Simulation summary

According to r2SCAN+rVV10, HgBr [I4/mmm] (same cell size and shape as HgCl) has a direction-averaged hole mass m_h (harmonic mean) of 0.499 m0.
At the r2SCAN meta-GGA level, Ba3As2S8 [P-3m1] (-1.5% (0001) biaxial strain) shows a direction-averaged hole mass m_h (harmonic mean) of 0.709 m0, an optical transition energy (median) of 6.501 eV, a strain energy E_s of 3.448 meV/atom and a half-trace of the in-plane stress tensor (compression negative) of -1.317 GPa.